Calculated properties

* TaNb (Cmmm), (111) surface: r²SCAN surface energy 2.38 J m⁻²
* ZrCe$_3$O$_8$ (No. 123), (203) surface: r²SCAN surface energy 0.91 J m⁻²
* Y$_3$GeTe$_2$ (No. 71), (105) surface: r2SCAN+rVV10 surface energy 0.78 J m⁻²
* In$_2$Cu$_2$La (No. 12), (010) surface: r2SCAN+rVV10 surface energy 1.30 J m⁻²